Simulation summary

## trigonal ordered W0.5Mo0.5Al5 [P312]
PBEsol results
average DOS within approximately ±0.4 eV of the Fermi level: 0.194 states/eV per atom

## monoclinic Ga4Cr [C2/m], +2% biaxial strain in the (001) plane
PBEsol results
average DOS within approximately ±0.4 eV of the Fermi level: 0.511 states/eV per atom
maximum site-projected spin moment: 2.752 μB

## tetragonal NiPtCo6Fe6 [P4mm]
r2SCAN results
average DOS within approximately ±0.4 eV of the Fermi level: 0.544 states/eV per atom
degree of spin polarisation around EF: -51.48 %
maximum site-projected spin moment: 3.119 μB

## rhombohedral Co3Ta [R-3m], at 5 GPa
PBE results
average DOS within approximately ±0.4 eV of the Fermi level: 1.006 states/eV per atom

## ReMoO6 [P6/mmm], +2% biaxial strain in the (10-10) plane
PBE results
remark: doubtful
average DOS within approximately ±0.4 eV of the Fermi level: 0.237 states/eV per atom

## CoPt3Si8 [Pmmm]
PBE results
average DOS within approximately ±0.4 eV of the Fermi level: 0.198 states/eV per atom

## Al4N3P [P3m1]
r2SCAN+D3(BJ) results
remark: doubtful
average DOS within approximately ±0.4 eV of the Fermi level: 0.339 states/eV per atom

## ScZnSi [P-6m2]
r2SCAN results
average DOS within approximately ±0.4 eV of the Fermi level: 0.401 states/eV per atom
maximum zone-centre phonon frequency ω_max of the modelled cell: 358.0 cm-1

## monoclinic ordered Si3.5Ge1.5C2 [Cm]
r2SCAN results
average DOS within approximately ±0.4 eV of the Fermi level: 0.107 states/eV per atom

## CoNi3Si8 [Cmmm], +2.25% shear strain between [100] and [001]
r2SCAN results
average DOS within approximately ±0.4 eV of the Fermi level: 0.158 states/eV per atom
strain-induced change in total energy: 1.276 meV/atom
shear stress: 1.356 GPa

## BaSrRuTiO6 [P4/nmm]
PBE results
average DOS within approximately ±0.4 eV of the Fermi level: 0.326 states/eV per atom
degree of spin polarisation around EF: 6.76 %
maximum site-projected spin moment: 0.559 μB
total energy with respect to the F-43m-ordered phase: 14.81 meV/atom

## monoclinic Ti2CN [C2/m], R-3m order
PBE results
average DOS within approximately ±0.4 eV of the Fermi level: 0.313 states/eV per atom

## orthorhombic ordered HfSi0.5Ge0.5Te4 [Pmmm]
LDA results
average DOS within approximately ±0.4 eV of the Fermi level: 0.643 states/eV per atom

## trigonal ordered Si0.75Sn0.25 [P3m1], at 1.5 GPa
PBE results
average DOS within approximately ±0.4 eV of the Fermi level: 0.091 states/eV per atom

## Ta3Ir2Co6Al [Cm], at 6 GPa
PBE results
average DOS within approximately ±0.4 eV of the Fermi level: 1.081 states/eV per atom

## monoclinic VTiO4 [Pc], +0.5% uniaxial strain along [001]
PBE results
average DOS within approximately ±0.4 eV of the Fermi level: 0.345 states/eV per atom
degree of spin polarisation around EF: 89.91 %
maximum site-projected spin moment: 0.750 μB
strain-induced change in total energy: 0.142 meV/atom
tension-positive uniaxial stress: 1.002 GPa

## tetragonal W5Ge3 [I4/mcm]
PBE results
average DOS within approximately ±0.4 eV of the Fermi level: 0.589 states/eV per atom

## Pt3NiGe2Si2 [Pm], +1.2% uniaxial strain along [001]
PBEsol results
average DOS within approximately ±0.4 eV of the Fermi level: 0.297 states/eV per atom
strain-induced change in total energy: 1.003 meV/atom
tension-positive uniaxial stress: 1.724 GPa

## orthorhombic Nb6AsP5 [Imm2]
PBE results
average DOS within approximately ±0.4 eV of the Fermi level: 0.280 states/eV per atom

## monoclinic SnTi2ZrTe8 [C2/m], -2.25% uniaxial strain along [010], other dimensions held
PBE+D3(BJ) results
average DOS within approximately ±0.4 eV of the Fermi level: 0.517 states/eV per atom
strain-induced change in total energy: 3.085 meV/atom
tension-positive uniaxial stress: -1.531 GPa

## PtLiAu2 [P2/m]
revPBE results
average DOS within approximately ±0.4 eV of the Fermi level: 0.365 states/eV per atom

## rhombohedral ordered Zr0.75Ti0.25Zn2 [R3m], +1.5% uniaxial strain along [0001]
PBEsol results
average DOS within approximately ±0.4 eV of the Fermi level: 0.994 states/eV per atom
strain-induced change in total energy: 1.291 meV/atom
tension-positive uniaxial stress: 2.283 GPa

## orthorhombic ordered Hf0.5Zr0.5MoN2 [Pmm2], Pmm2 order with 46% unlike pairs
PBE results
average DOS within approximately ±0.4 eV of the Fermi level: 0.527 states/eV per atom

## HfZrN2 [Pmma]
PBE results
average DOS within approximately ±0.4 eV of the Fermi level: 0.263 states/eV per atom
total energy with respect to the P-6m2-ordered phase: 3.629 meV/atom